Calculated properties

- Si (elemental silicon) in Fd-3m, No. 227, cleavage along a (111) plane doped with P at Si sites, P areal density 3.9 nm⁻², i.e. 1 per 2 in-plane primitive cells, uncharged cell, interlayer spacing 2.36 Å at the cut: r2SCAN (remark: not checked against measurements; may depend on the slab's thickness; less certain, as the guest may lift the face's reconstruction) change in relaxed work of separation per P atom (bulk-to-surface segregation energy, negative if embrittling) -1.53 eV, change in relaxed work of separation ΔW_sep/W_sep,0 relative to the pure crystal -31.6 %, energy per unit cross-sectional area to cleave into two relaxed surfaces 2.07 J m-2